Task: estimate the DFT (r2SCAN) result for antiperovskite Co₃InN.
Answer: net magnetization 0.66 μB per atom